Simulation summary

1. an extra S atom in amorphous WN, mean over cells, at the highest saddle of the easiest endless path: r2SCAN meta-GGA (remark: a learned potential made the glass) distance from S to the nearest host atom 2.03 Å, coordination number of S 6.3